Calculated properties

DFT (r2SCAN) gives Hg₃STe₂ (C2, #5) (C2 order with 48% unlike pairs) (remark: doubtful: a label or description may not fit the structure that was computed) an E − E(C2 order, 38% unlike pairs) of 7.239 meV atom⁻¹.